{"formula": "Ru2AlNi", "sg": "No. 25", "xc": "PBEsol", "enthalpy of formation [eV per atom]": -0.21}
{"formula": "SrBr2", "sg": "Fm-3m", "case": "on the lattice of BaBr2", "xc": "r2SCAN", "minimum optical phonon frequency ω_min at the Γ point (imaginary modes negative) [cm^-1]": 68.40}